First-principles data

r2SCAN meta-GGA predicts that paired Ti and Si vacancies in TiSi2 (#70) (lattice parameters ordered a < b < c) (remark: not checked against measurements) has a binding energy (positive if they attract) (Si vacancy and Ti vacancy) of 0.54 eV.